formula & functional & remark & activation energy from the adsorbed reactant [eV] \\
\hline
the reaction AlHF* → AlH* + F* on Al-terminated RuAl(100) & RPBE//rev-vdW-DF2 & - & 0.54 \\
hydrogen transfer from adsorbed CH3 to the Si-terminated (10-11) surface of hexagonal MoSi2 to form adsorbed CH2 & r2SCAN+rVV10//rev-vdW-DF2 & the same calculation in rev-vdW-DF2 missed its lab check & 0.94 \\